Computed values

O vacancy with 2 neighboring O replaced by 2 N, near the a-SiO$_{2}$/a-InGaZnO$_{4}$ interface, a-InGaZnO$_{4}$ side of interface 1, d = 3.3 Å | r²SCAN (remark: one site in one model; a metastable level in HSE06; the glass itself may hold the carrier; includes a wider rearrangement of the stack; an unsure charge correction; the same calculation in HSE06 missed its lab check) | (+5/+4) charge transition level above the a-InGaZnO$_{4}$ VBM: 1.33 eV | (+4/+3) charge transition level above the a-InGaZnO$_{4}$ VBM: 1.09 eV
nitrogen substituting for oxygen together with added fluorine near the amorphous Al$_{2}$O$_{3}$/amorphous InGaZnO$_{4}$ interface, a-InGaZnO$_{4}$ side of interface 1, d = 2.5 Å | r²SCAN (remark: one site in one model; a metastable level in HSE06; the glass itself may hold the carrier; includes a wider rearrangement of the stack; an unsure charge correction; the same calculation in HSE06 missed its lab check) | (-1/-2) charge transition level above the a-InGaZnO$_{4}$ VBM: 0.86 eV